compound  space group  case  functional  result
Cd3Be2STe4  Cm, monoclinic  -  r2SCAN meta-GGA  θD^el 221.7 K
KCoBr3  P63/mmc, hexagonal  no spin  r2SCAN meta-GGA  cell parameter a 7.143 Å; cell parameter along the c axis 5.998 Å; crystallographic density Dx 4.233 g/cm3; mean NN distance 2.704 Å